First-principles data

r²SCAN predicts that Nb6AgPd3 (space group Amm2) has a volume of 17.0 Å³/atom.
r²SCAN+rVV10 gives VMo2TaSe8 (space group P3m1) a formation energy of -0.81 eV/atom.
HSE06 predicts that Sr2RhPt3Si4 (space group P-4m2) has a bulk modulus of 130 GPa.
PET-OMat-S (machine-learned potential) predicts that Zr8FeCoZn2 (space group I4/mmm) has a shear modulus (Hill average) of 32.31 GPa, a Young's modulus (Hill average) of 87.60 GPa, an elastic constant C11 of 139.5 GPa, an elastic constant C12 of 92.11 GPa, an elastic constant C13 of 79.37 GPa and an elastic constant C33 of 132.0 GPa.